- clean (0001)-oriented α-Al₂O₃ surface, surface Al atom (bonded to H and 3 O; 0.6 Å above the adsorbate-free surface's top heavy atom) beside the adsorbed product of the step H2 → H* + H* (H2 dissociates at a bond to H), at a coverage of 0.73/nm²: HSE06 ΔSCF on r²SCAN+rVV10 geometries (remark: its calibration, in a metal, may not carry over; the product may have lower forms) core-level Al 2p3/2 binding energy (from the vacuum level of the adsorbate-free surface, calibrated to one measured line) 77.99 eV